DFT results

* KAuUTe3 (Cmcm, #63): hybrid DFT (HSE06) calculated direct band gap 1.46 eV
* Pb2Sn3S8 (C2/m, #12): hybrid DFT (HSE06) calculated direct band gap 1.81 eV, calculated E_g (with SOC) 1.17 eV, calculated spin-orbit-corrected direct band-gap energy 1.76 eV
* Fr2HfS3 (Cmcm, #63): hybrid DFT (HSE06) calculated direct band gap 2.99 eV, calculated E_g (with SOC) 2.98 eV, calculated spin-orbit-corrected direct band-gap energy 2.98 eV
* PbAu2Cl8 (I422, #97): hybrid DFT (HSE06) calculated direct band gap 2.45 eV, calculated E_g (with SOC) 2.21 eV, calculated spin-orbit-corrected direct band-gap energy 2.48 eV
* BaCuO2 (Cmcm): hybrid DFT (HSE06) calculated direct band gap 3.24 eV
* MgNpO4 (Cmmm): DFT (r2SCAN) calculated direct band gap 1.46 eV, calculated E_g (with SOC) 1.13 eV
* Cs2PuBr5Cl (I4mm): hybrid DFT (HSE06) calculated direct band gap 2.46 eV
* Cs2CuNbS4 (Fddd, #70): r2SCAN+rVV10 calculated direct band gap 2.53 eV
* ordered Mg0.5Cd0.5Te (I-42d, #122): hybrid DFT (HSE06) calculated direct band gap 2.45 eV, calculated E_g (with SOC) 2.16 eV, calculated spin-orbit-corrected direct band-gap energy 2.16 eV
* Cs3Y3HfS8 (R-3m): r2SCAN+rVV10 calculated direct band gap 2.21 eV, calculated E_g (with SOC) 2.17 eV
* K2OsCdH6 (P-3m1, #164): hybrid DFT (HSE06) calculated direct band gap 3.51 eV, calculated E_g (with SOC) 3.08 eV, calculated spin-orbit-corrected direct band-gap energy 3.35 eV
* HgAu2Te2 (C2/m): hybrid DFT (HSE06) calculated direct band gap 1.01 eV, calculated E_g (with SOC) 0.44 eV, calculated spin-orbit-corrected direct band-gap energy 0.98 eV